Simulation summary

one additional N atom incorporated in an amorphous W2C matrix, mean over cells, most stable site half filled in equilibrium with ideal N2 gas; PBEsol on rescaled r²SCAN geometries (remark: not checked against measurements; a most stable site has a host atom moved to another place, and a lower one may have been missed; a learned potential made the glass); log₁₀(P_gas/1 bar) at T = 25 °C -35.2; log₁₀(P_gas/1 bar) at T = 100 °C -26.3; log₁₀(P_gas/1 bar) at T = 400 °C -10.5
one additional H atom incorporated in an amorphous Cu60Zr40 matrix, mean over cells, most stable site half filled in equilibrium with ideal H2 gas; r2SCAN (remark: this method missed its lab check on diffusion barriers; a learned potential made the glass); log₁₀(P_gas/1 bar) at T = 25 °C -23.1; log₁₀(P_gas/1 bar) at T = 100 °C -17.1; log₁₀(P_gas/1 bar) at T = 400 °C -6.3
one additional F atom incorporated in an amorphous W2N matrix, mean over cells, most stable site half filled in equilibrium with ideal F2 gas; RPBE on rescaled r²SCAN geometries (remark: not checked against measurements; a cell of the glass isn't fully settled; a most stable site has a host atom moved to another place, and a lower one may have been missed; the glass itself settled at a site, which makes this unsure; a learned potential made the glass); log₁₀(P_gas/1 bar) at T = 25 °C -75.7; log₁₀(P_gas/1 bar) at T = 100 °C -58.8; log₁₀(P_gas/1 bar) at T = 400 °C -29.0
an extra F atom in amorphous Ti42C17N41, mean over cells, most stable site half filled in equilibrium with ideal F2 gas; PBEsol on rescaled r²SCAN geometries (remark: not checked against measurements; a site's energy may be too low, if the glass itself settled; a cell of the glass isn't fully settled; a most stable site has a host atom moved to another place, and a lower one may have been missed; the glass itself settled at a site, which makes this unsure; a learned potential made the glass); log₁₀(P_gas/1 bar) at T = 25 °C -136.2; log₁₀(P_gas/1 bar) at T = 100 °C -107.1; log₁₀(P_gas/1 bar) at T = 400 °C -55.7
an extra Cl atom in amorphous Ti35Si22N43, mean over cells, most stable site half filled in equilibrium with ideal Cl2 gas; RPBE on rescaled r²SCAN geometries (remark: not checked against measurements; a site's energy may be too low, if the glass itself settled; a most stable site has a host atom moved to another place, and a lower one may have been missed; the glass itself settled at a site, which makes this unsure; a learned potential made the glass); log₁₀(P_gas/1 bar) at T = 25 °C -27.6; log₁₀(P_gas/1 bar) at T = 100 °C -20.2; log₁₀(P_gas/1 bar) at T = 400 °C -7.3